AgGaSbCl (space group R3m, No. 160), (11-20)-oriented surface, film thickness 8.7 Å by LDA => EA 3.85 eV
lithium selenogallate, (11-20) thin film, ~8 Å thick, indexed on the ordered crystal's axes by GGA-PBE => EA 4.40 eV